Simulation summary

formula, system, theory, remark, isotropic ¹⁷O hyperfine coupling a [MHz], axial ¹⁷O hyperfine coupling b (A∥ = a + 2b) [MHz]
rutile GeO2, "Pt replacing Ge, charge +1, spin 1/2, about D2h symmetry, nucleus: O with 3 Ge at 1.88 to 1.90 Å, 3.92 Å from the atom with the most spin, mean of 8 alike", r²SCAN on HSE06 geometries, in a test radical the isotropic part was over 25% off the all-electron value, -0.68, -1.25